First-principles data

## Y2SiO4(CO3) in P-1
r²SCAN results
electron density of states mass: 8.4 m_e
effective density of conduction states at 300 K: 6.1e+20 per cm³
distance to the next conduction band: 0.07 eV
hole mass: 6.4 m_e
hole density of states mass: 9.0 m_e
effective density of valence states at 300 K: 6.7e+20 per cm³

## SrPtSnGe2 in I4mm
r²SCAN results
electrons per atom (filled shells, Ge 4s): 1.6
band centre from the Fermi level (filled shells, Ge 4s): -8.43 eV
electrons per atom (filled shells, Ge 4p): 2.9
band centre from the Fermi level (filled shells, Ge 4p): -3.40 eV

## Rb2Mg2O3 in P2_1/c
r²SCAN results
calculated band gap: 3.6 eV

## Sc2NiRhIn4 in Amm2
r²SCAN results
mean Bader charge (Sc): 1.55 e
mean Bader charge (Ni): -0.97 e
mean Bader charge (Rh): -1.42 e
mean Bader charge (In): -0.18 e